Calculated properties

| crystal | space group | theory | enthalpy of formation [eV/atom] |
|---|---|---|---|
| PtNi3 | C2/m, #12 | SevenNet-0 (machine-learned potential) | -0.05 |